{"formula": "4H-SiC", "case": "hydrogen-for-carbon substitution, 4H phase, k site of the C sublattice, net charge +1, off-center relaxation of H, N_def = 1 x 10^20 cm^-3, no phonon scattering by free electrons or holes", "xc": "PBEsol (partly with r2SCAN force constants) + T-matrix and Boltzmann transport", "remark": "the same calculation in r2SCAN missed its lab check on dopants that give free carriers; the defect's scattering is probably a little low; from a small supercell, whose images affect the defect strongly; rough, as an atom is too loosely held to be harmonic", "lattice thermal conductivity at 300 K (perpendicular to c) [W/(m K)]": 124, "lattice thermal conductivity at 300 K (along c) [W/(m K)]": 108}
{"formula": "α-Ga2O3", "case": "arsenic-for-gallium substitution, N_defect = 1e20 cm^-3, charge state +2, free-carrier scattering omitted", "xc": "r2SCAN + T-matrix and Boltzmann transport", "remark": "this method missed its lab check on dopants that give free carriers; the defect's scattering is probably a little low", "lattice thermal conductivity at 300 K (perpendicular to c) [W/(m K)]": 15.1, "lattice thermal conductivity at 300 K (along c) [W/(m K)]": 16.0}
{"formula": "rutile SnO2", "case": "zirconium-for-tin substitution, charge state 0, orientational average", "xc": "HSE06 (partly with r2SCAN force constants) + T-matrix and Boltzmann transport", "remark": "the same calculation in r2SCAN missed its lab check", "lattice thermal conductivity at 300 K (1e17 defects/cm³) [W/(m K)]": 47.7, "lattice thermal conductivity at 300 K (1e18 defects/cm³) [W/(m K)]": 47.7, "lattice thermal conductivity at 300 K (1e19 defects/cm³) [W/(m K)]": 47.3, "lattice thermal conductivity at 300 K (1e20 defects/cm³) [W/(m K)]": 44.6, "lattice thermal conductivity at 300 K (1e21 defects/cm³) [W/(m K)]": 33.5}
{"formula": "diamond cubic Si", "sg": "No. 227", "case": "iron in an interstitial position, charge state 0, 2 unpaired spins, defect concentration 1e20 cm⁻³", "xc": "PBEsol (partly with r2SCAN force constants) + T-matrix and Boltzmann transport", "remark": "the same calculation in r2SCAN missed its lab check; leaves out scattering by the defect's spin or reorientation; from a small supercell, whose images affect the defect strongly", "lattice thermal conductivity at 300 K (with only the defect's force-constant change, as if it had no mass) [W/(m K)]": 113}
{"formula": "wurtzite AlN", "sg": "P63mc", "case": "Si on Al's site, charge +1, no free-carrier scattering, averaged over directions", "xc": "HSE06 (partly with r2SCAN force constants) + T-matrix and Boltzmann transport", "remark": "the same calculation in r2SCAN missed its lab check on dopants that give free carriers; the defect's scattering is probably a little low", "lattice thermal conductivity at 300 K (1e17 defects/cm³) [W/(m K)]": 340, "lattice thermal conductivity at 300 K (1e18 defects/cm³) [W/(m K)]": 340, "lattice thermal conductivity at 300 K (1e19 defects/cm³) [W/(m K)]": 336, "lattice thermal conductivity at 300 K (1e20 defects/cm³) [W/(m K)]": 303, "lattice thermal conductivity at 300 K (1e21 defects/cm³) [W/(m K)]": 193}
{"formula": "wurtzite GaN", "case": "lithium-for-gallium substitution, q = -2, defect density 1×10²⁰ cm⁻³, without phonon-carrier scattering, orientational average", "xc": "PBEsol (partly with r2SCAN force constants) + T-matrix and Boltzmann transport", "remark": "the same calculation in r2SCAN missed its lab check on dopants that give free carriers", "lattice thermal conductivity at 300 K (with only the defect's mass change) [W/(m K)]": 155}
{"formula": "ZnInGaO4", "sg": "No. 160", "case": "lithium-for-indium substitution, ordered host, defect charge -2, defect density 1E20/cm³, carrier scattering of phonons omitted, direction-averaged", "xc": "PBEsol (partly with r2SCAN force constants) + T-matrix and Boltzmann transport", "remark": "the same calculation in r2SCAN missed its lab check on dopants that give free carriers; the real, disordered material conducts heat much less well; rough, as an atom is too loosely held to be harmonic", "lattice thermal conductivity at 300 K (with only the defect's mass change) [W/(m K)]": 21.5}
{"formula": "β-Si3N4", "case": "lanthanum-for-silicon substitution, defect charge -1, off-center La resembling an interstitial next to a vacancy, scattering by free carriers excluded, mean over crystal directions", "xc": "PBEsol (partly with r2SCAN force constants) + T-matrix and Boltzmann transport", "remark": "the same calculation in r2SCAN missed its lab check on dopants that give free carriers; the defect's scattering is probably a little low; rough, as it's largely extrapolated to long waves; this method makes the pure crystal's conductivity far too high", "lattice thermal conductivity at 300 K (1e21 defects/cm³) [W/(m K)]": 14.0}
{"formula": "cubic BN", "case": "tungsten-for-boron substitution, 1 × 10^20 defects per cm^3, each with charge +1 and 2 unpaired electrons, no phonon scattering by free carriers", "xc": "r2SCAN + T-matrix and Boltzmann transport", "remark": "this method missed its lab check on dopants that give free carriers; the defect's scattering is probably a little low; leaves out scattering by the defect's spin or reorientation", "lattice thermal conductivity at 300 K (with only the defect's force-constant change) [W/(m K)]": 357}